First-principles data

ring-opening of surface-bound cyclo[C(CCH2)CCCHCH] into CH2CC(C)CHCHC* on the nickel/silicon-terminated (111) facet of NiSi; rev-vdW-DF2 (remark: not checked against measurements); reaction energy relative to isolated adsorbed species, without coadsorbate interactions: 1.13 eV
gas-phase negative ion formation via e⁻ + RuO3F → RuO2F + O⁻; CCSD(T)//ωB97X-D3(BJ) (remark: not checked against measurements; some of this molecule's thresholds have a large triples correction); thermochemical threshold at 0 K: 1.82 eV
a free-standing (101) film of 6 cation layers cut from rutile (P42/mnm) SnO2, with 1 HCl taken up on each face per 27 Å² cell; one-shot HSE06 on r2SCAN+rVV10 orbitals and geometries (remark: not checked against measurements; sensitive to the arrangement of H); ionisation energy change ΔIE from the bare film (bulk band-edge reference, two-face average): 0.48 eV
the (20-21)[1-210] symmetric tilt grain boundary in hcp Hf; GGA-PBEsol (remark: not checked against measurements); work of separation of the interface: 3.53 J m⁻²
2H-tungsten disulfide (space group P63/mmc, hexagonal), As_W center; HSE06 hybrid DFT (remark: this method missed its lab check on levels); zero-phonon line for electron capture in charge state 0: 1.25 eV; Franck–Condon shift for electron capture at charge 0: 0.03 eV; peak photon energy emitted if electron capture by the 0 charge state is radiative: 1.22 eV; PL FWHM (300 K, electron capture, initial charge 0): 0.09 eV
Pt adatom on a freestanding 2H-MoS2 monolayer; r2SCAN+rVV10 (remark: not checked against measurements); formation energy of the neutral defect relative to bulk fcc Pt: 2.99 eV
cyclic C(C(CH2)2)CCHC(CH3)CHCH adsorbed on Ru(10-15); rev-vdW-DF2 (remark: this method missed its lab check); formation energy relative to CH4(g) and H2(g): 6.71 eV
cubic zinc-blende Al0.67Sc0.33N with 12.5% of the cations substituted by B, fully relaxed Al26Sc16B6N48 supercell, one special quasi-random structure; r2SCAN+rVV10; mean Bader charge on Al atoms: 2.48 e; mean Bader charge on Sc atoms: 1.86 e; mean Bader charge on B atoms: 2.20 e; mean Bader charge on N atoms: -2.24 e
gas-phase dissociation MoO(OEt)⁻ → Mo(OEt) + O⁻; ωB97M-V//ωB97X-D3(BJ) (remark: not checked against measurements; unsure, as CCSD(T) disagrees); dissociation energy at 0 K: 6.19 eV
WOCl4 adsorbed on bare NiAl(110), coverage 1.08 per nm², intact; rev-vdW-DF2 (remark: the same calculation in r2SCAN+rVV10 missed its lab check; partly dissociated, with a bond stretched by over 18%); binding energy to the surface (negative if bound): -2.28 eV
reaction TiCpCl3* → Ti(cyclo[CCHCHCHCH])Cl3* + H* on Si-terminated C54-TiSi2(111) precovered with 8.8 Cl per nm², periodic surface cell of 1.36 square nanometres; RPBE//rev-vdW-DF2 (remark: the barrier may be too high, as the path starts above the reactants' lowest state; the surface itself rearranges; counts from the reactant's rearranged layer; the top may be too high, as its layer is in a higher form than the reactant's; the search may have missed a lower arrangement of the layer; may include a further rebuilding of the surface); saddle-point energy with respect to the gaseous reactant: 3.88 eV; ETS(covered) − ETS(clean), both relative to the gas phase: 2.16 eV
glassy Al2O3, reaction Al-O + HBr → Al-Br + H-O of one molecule with one Al-O bond, for one representative 1.79 Å Al–O bond, attacked Al coordinated by 4 O, leaving O by 3 Al, at 125° and 134° to the breaking bond; r2SCAN on r2SCAN+rVV10 geometries (remark: the same calculation in r2SCAN+rVV10 missed its lab check on reaction energies; a learned potential made the glass; other bonds change too; the search is unsure in glasses with a metal; the molecule falls apart with no barrier); overall reaction energy from the free gas molecule and guest-free glass to the product (negative if downhill): 3.60 eV
the Σ5 (310)[001] symmetric tilt grain boundary in rock-salt TiC; r2SCAN meta-GGA (remark: not checked against measurements); work of separation of the interface: 2.42 J m⁻²
gas-phase reaction Si(nPr)F3 → SiHF3 + propene; transition-state theory on PBE0-D3(BJ) (remark: not checked against measurements); base-10 logarithm of the high-pressure limiting rate constant (in s⁻¹) at 200 °C: -22.6; base-10 logarithm of the high-pressure limiting rate constant (in s⁻¹) at 300 °C: -16.3; base-10 logarithm of the high-pressure limiting rate constant (in s⁻¹) at 400 °C: -11.9
parallel-oriented MoSe2 bilayer during a lateral shift of its top layer from AbA BcB to AbA CaC stacking, under -2% biaxial strain, stacking listed bottom to top, anions in uppercase; optB86b-vdW (remark: not checked against measurements; sensitive to the choice of valence shells); formation energy of a shear domain wall within the FK model: 0.936 eV/nm; formation energy of a tensile domain wall within the FK model: 1.488 eV/nm; tensile domain wall width (Frenkel-Kontorova model): 6.60 nm
gaseous TeI3, name: tellurium triiodide; r2SCAN-D4//ωB97X-D3(BJ) (remark: not checked against measurements); VIE: 7.85 eV; IP_ad: 7.43 eV; EA_ad: 3.59 eV
Mn at the Σ5 (210)[001] symmetric tilt grain boundary in bcc Mo, one solute atom per 0.89 nm²; r2SCAN meta-GGA (remark: this method missed its lab check); solute segregation energy to the lowest-energy site from a substitutional site in bulk Mo (negative if bound): -0.46 eV
amorphous In-Ga-Zn-O (In:Ga:Zn = 1:1:2), Ga atom (bonded to 4 O; 3.87 Å from the defect) at an O vacancy (charge +2; the missing O was bonded to 1 In, 1 Ga and 2 Zn; nearest metals Zn at 2.4 Å, In at 2.5 Å, Zn at 2.7 Å, Zn at 2.9 Å and Ga at 3.0 Å); r2SCAN meta-GGA (remark: such values missed their lab check; a learned potential made the glass; includes a lasting rearrangement of the glass; the sign means little, as η is near 1); ⁷¹Ga QCC (C_Q): 14.8 MHz; asymmetry parameter η of the electric field gradient tensor: 0.95
CH3 on N's site in free-standing monolayer h-BN; r2SCAN+rVV10 (remark: the carrier is lower when delocalised; the same atoms are lower as another defect; one charge is never the lowest in HSE06 (negative U); such values missed their lab check); (0/+1) CTL above the VBM: -1.10 eV; (+1/0) charge transition level relative to the vacuum level: -7.15 eV
Cl at the Σ9 (114)[1-10] symmetric tilt grain boundary in fcc Cu, substitutional (Cu replaced), solute loading 3.69 atoms per nm²; LAK + Landauer transport (remark: the same calculation in r2SCAN missed its lab check on pure metals' clean boundaries; a lower structure may exist; the solute changed the boundary's structure; may not be converged; the boundary changed form in its last relaxation); ΔγGB (specific resistance change from the clean GB): 0.34 fΩ m²; resistance–area product (RA): 0.463 fΩ m²; mean electron reflection probability: 34.3 %; Landauer conductance per unit area: 0.7421 ×10¹⁵ S/m²
cubic silicon (space group Fd-3m, cubic), Zn on an interstitial site at the Frank sessile partial dislocation of interstitial type, Burgers vector 1/3⟨111⟩, line along ⟨110⟩, fault plane (111), core structure: 5/7 ring, with every atom fourfold, one defect per 15.4 Å of line; HSE06 on r2SCAN geometries (remark: the same calculation in r2SCAN missed its lab check); Eb to the dislocation (Eb > 0 attractive), EF − E_VBM = 0.19 eV: 0.91 eV; Eb to the dislocation (Eb > 0 attractive), EF − E_VBM = 0.8 eV: 1.51 eV
aluminum arsenide, Si_As center; r2SCAN with HSE06 band edges (remark: a further charge may be stable; this method missed its lab check); maximum stable charge state: 0.00 e; minimum stable charge state: -1 e
monoclinic hafnium oxide, Cu_Hf center; HSE06 hybrid DFT (remark: this method missed its lab check); minimum stable charge state: -3 e
anatase (titanium dioxide), v_O-Mg_Ti, net charge 0 e; r2SCAN meta-GGA (remark: such values missed their lab check); initial-state O 1s core-level binding-energy shift relative to the perfect crystal, averaged over 2 atoms 1.9 Å from the defect center: -0.05 eV; initial-state O 1s core-level binding-energy shift relative to the perfect crystal, averaged over 2 atoms 2.4 Å from the defect center: -0.40 eV; O 1s binding energy shift relative to defect-free bulk in the initial-state approximation (single atom 3.1 Å from the defect centre): -0.46 eV; initial-state O 1s core-level binding-energy shift relative to the perfect crystal, averaged over 4 atoms 3.2 Å from the defect center: 0.05 eV; initial-state ΔEB(O 1s) w.r.t. perfect crystal (avg. of 2 atoms at r = 4.0 Å from defect center, lower-valued of 2 site types at this r): -0.06 eV; O 1s BE shift vs. defect-free bulk in the initial-state approximation (single atom 4.0 Å from the defect centre, higher-valued of 2 environments at this distance): 0.52 eV